Simulation summary

formula & space group & case & method & remark & E_surf [J/m²] \\
\hline
Fe5Co3Pt2 (101) & P4/mmm & 10.8 Å thick & DFT-PBEsol & - & 2.64 \\
Ba2MgS2I2 (100) & I4/mmm & 12.4 Å thick & TM & doubtful: it includes the strain energy of another functional's geometry & 0.53 \\
TiCo2P2 (11-20) & P-3m1 & 3.6 Å thick & DFT (LDA) & doubtful: it includes the strain energy of another functional's geometry & 2.51 \\
SrO2 (strontium dioxide) & Immm & (100) surface plane, 10.5 Å thick & r²SCAN+D3(BJ)-ATM & - & 1.00 \\
TaW2Mo (110) & P4mm & 4.5 Å thick & HSE12s & doubtful: it includes the strain energy of another functional's geometry & 3.48 \\
Rb2TcCl2I4 & C2/m & (110) surface, 6.1 Å film & r²SCAN+SOC & doubtful: it includes the strain energy of another functional's geometry & 0.07 \\
VMnFeCo (110) & F-43m & 4.0 Å thick & DFT-PBEsol & doubtful & 2.82 \\
KLaS2 (potassium lanthanum sulfide) & R-3m & (11-20) surface plane, 8.5 Å thick & DFT-PBEsol & - & 0.69 \\
MgBe2P2 (10-11) & P-3m1 & 14.0 Å thick & SCAN & doubtful: it includes the strain energy of another functional's geometry & 0.62 \\
CdHgTe2 & P3m1 & (11-20) surface, 9.2 Å film & DFT-PBEsol & - & 0.18 \\
Nb3Ag2 (110) & I4/mmm & 7.1 Å thick & DFT-r2SCAN & - & 1.80 \\
TaCo2Al5 (100) & I4/mmm & 7.8 Å thick & HSE03 & doubtful: it includes the strain energy of another functional's geometry & 2.37 \\
rhombohedral BaBiO3 & R-3 & (11-20) surface, 12.4 Å film & DFT-r2SCAN & - & 0.63 \\
Cu2GeS2Te (100) & Imm2 & 3.9 Å thick & PET-OMat-S (machine-learned potential) & - & 0.25 \\
GeSiN2O (010) & Cc & 11.3 Å thick & MACE-MPA-0 (machine-learned potential) & - & 1.68 \\
TaNb6Mo2 (100) & C2/m & 9.7 Å thick & r²SCAN+SOC & doubtful: it includes the strain energy of another functional's geometry & 2.94 \\
Ti5Se4 (001) & I4/m & 5.1 Å thick & PET-OMat-S (machine-learned potential) & - & 1.14 \\
Co3PtNi3 (0001) & P63/m & 6.1 Å thick & r²SCAN+rVV10 & doubtful: it includes the strain energy of another functional's geometry & 2.38 \\
Ni2Cu (100) & C2/c & 9.5 Å thick & EAM (force field) & - & 3.13 \\
Pt10GeSi4 (110) & C2/m & 10.7 Å thick & r²SCAN+SOC & doubtful: it includes the strain energy of another functional's geometry & 2.00 \\
KCrO2 (potassium chromite) & P63/mmc & (11-20) surface plane, 7.6 Å thick & DFT-HSE06 & not the ground state & 1.08 \\
Sc4Pd2AgIn (10-10) & R-3m & 4.1 Å thick & DFT-HSE06 & doubtful: it includes the strain energy of another functional's geometry & 1.32 \\
FePt4 (100) & I4/m & 6.1 Å thick & HSE12s & doubtful: it includes the strain energy of another functional's geometry & 2.09 \\
Pd3Ge4 (11-20) & R-3m & 9.8 Å thick & vdW-DF3-opt1 & doubtful: it includes the strain energy of another functional's geometry & 1.09 \\
MgPb3SnS5 (11-20) & R3m & 6.1 Å thick & SCAN & doubtful: it includes the strain energy of another functional's geometry & 0.52 \\
ScNi2Zn (110) & P4/mmm & 4.4 Å thick & DFT-PBEsol & - & 1.40 \\
Mg8Bi & I4/mmm & (100) surface, 9.7 Å film & DFT (LDA) & doubtful: it includes the strain energy of another functional's geometry & 0.76 \\
alpha-Sr2VO4 (100) & I4/mmm & 3.8 Å thick & MACE-MPA-0 (machine-learned potential) & - & 0.75 \\
Ag2ClBr (110) & I-42d & 8.5 Å thick & DFT-r2SCAN & - & 0.11 \\
TaWAu (100) & P4/nmm & 8.2 Å thick & DFT-HSE06 & doubtful: it includes the strain energy of another functional's geometry & 2.67 \\
Mg4Pt2Ag (10-11) & R-3m & 11.5 Å thick & DFT-PBEsol & - & 1.31 \\
YAu2Ga2 (100) & P4/nmm & 6.4 Å thick & HISS & doubtful: it includes the strain energy of another functional's geometry & 1.21 \\